Computed values

- Cs₂PtF₄Cl₂ (I4/mmm): DD-r2SCANH calculated band gap 5.76 eV
- Ti₂CO (110) surface (I4₁/amd), d_slab = 6.0 Å: r2SCAN meta-GGA calculated band gap 0.00 eV
- CaMg₂Cu₄ (100) surface (I4/mmm), d_slab = 9.9 Å: DFT-LDA calculated band gap 0.00 eV
- Ta₃B₂, thin film exposing the (101) face, thickness ≈ 9 Å, Hf substituted for the outermost Ta: HSE06 hybrid DFT calculated band gap 0.00 eV
- UFe₂CSi (Cmcm): DFT-LDA calculated band gap 0.00 eV
- CdO, thin film exposing the (101̄0) face, thickness ≈ 13 Å, S substituted for the outermost O: DFT (PBEsol) calculated band gap 0.00 eV
- Sb2SnSe5 (P1): SCAN0 calculated band gap 3.13 eV
- Rh₂Ni₃, thin film exposing the (001) face, approximately 13 Å thick, {110} in cubic notation, with platinum replacing the outermost nickel: PBEsol+DMFT calculated band gap 0.00 eV
- CuCd₂GaS₄ (010) surface (Cm), d_slab = 7.8 Å: HSE03 calculated band gap 1.97 eV
- Cu2SnBi (P-3m1): DFT (PBEsol) calculated band gap 0.00 eV
- Ti₂CoIrAs₂ (P4̄m2): r2SCAN meta-GGA calculated band gap 1.09 eV
- ordered Ta₀.₁Nb₀.₉ (P4/mmm): HSE06 hybrid DFT calculated band gap 0.00 eV
- SrAu₂Al₂ (100) surface (I4/mmm), d_slab = 4.3 Å: r2SCAN meta-GGA calculated band gap 0.00 eV
- V₉W (100) surface (P2₁/m), d_slab = 14.0 Å: HSE03 calculated band gap 0.00 eV
- AgBSe₂ (110) surface (I4̄2d), d_slab = 4.0 Å: HSE06 hybrid DFT calculated band gap 3.05 eV
- TaNb₂Mo₃ (Amm2): HSE06 hybrid DFT calculated band gap 0.00 eV